Crystal  Space group  System  Functional  Remark  Result
tetragonal Zn2Pd3Mo  P4/mmm  -  DFT (LDA)  doubtful: it includes the strain energy of another functional's geometry  ΔE_f -0.44 eV/atom
tetragonal BiSeO  I4/mmm  +2% uniaxial strain along [001]  DFT-r2SCAN  without LO-TO splitting  top zone-centre optical mode 397 cm-1